Calculated properties

* K2ZrCu2S4 (C2/m): HSE06 theoretical band gap 0.9 eV
* hexachlorobenzene (C₆Cl₆), -0.5% isotropic strain within the (100) plane: HSE06+D3 theoretical band gap 4.6 eV
* intermetallic TiPt₃ (Pmmn): LDA theoretical band gap 0.0 eV
* cesium indium vanadium chloride CsInVCl₆ (P312), collinear uudd ordering: r2SCAN theoretical band gap 1.2 eV